(210) NbScSi2 surface (space group No. 11) by r2SCAN → adsorption energy of whole CH4 in r2SCAN -0.23 eV
(010) Ir2SSnTe2 surface (space group No. 6) by r2SCAN → adsorption energy of whole CH4 in r2SCAN -0.17 eV
(100) Ca2O5SiSr surface (space group No. 140) by r2SCAN → adsorption energy of whole CH4 in r2SCAN -0.26 eV
(201) InLa2Rh2 surface (space group No. 127) by r2SCAN → adsorption energy of whole CH4 in r2SCAN -0.22 eV
(100) GaGeIrNiSr surface (space group No. 129) by r2SCAN → adsorption energy of whole CH4 in r2SCAN -0.18 eV
(001) Ba3Hf5O13 surface (space group No. 51) by r2SCAN → adsorption energy of whole CH4 in r2SCAN -0.18 eV
Ca2NiCuAs2 (space group P-6m2), (10-12) surface by r2SCAN → adsorption energy of whole CH4 in r2SCAN -0.18 eV
(130) Al2CaO4 surface (space group No. 63) by r2SCAN → adsorption energy of whole CH4 in r2SCAN -0.14 eV
Ni6IrZn3Ga2 (space group Pmmm), (311) surface by r2SCAN → adsorption energy of whole CH4 in r2SCAN -0.07 eV
LaNiSn2 (space group Cmcm), (131) surface by r2SCAN → adsorption energy of whole CH4 in r2SCAN -0.23 eV
(210) NiPTa surface (space group No. 62) by r2SCAN → adsorption energy of whole CH4 in r2SCAN -0.24 eV
(120) Al8Ni5Pt5TiZn surface (space group No. 82) by r2SCAN → adsorption energy of whole CH4 in r2SCAN -0.29 eV
(011) Ca2NbO6Ru surface (space group No. 14) by r2SCAN → adsorption energy of whole CH4 in r2SCAN -0.23 eV
(100) GaIrMg surface (space group No. 62) by r2SCAN → adsorption energy of whole CH4 in r2SCAN -0.10 eV
La3Zn3As3N2 (space group Pmmn), (012) surface by r2SCAN → adsorption energy of whole CH4 in r2SCAN -0.23 eV
(221) Cu9Ga2IrPt4 surface (space group No. 123) by r2SCAN → adsorption energy of whole CH4 in r2SCAN -0.08 eV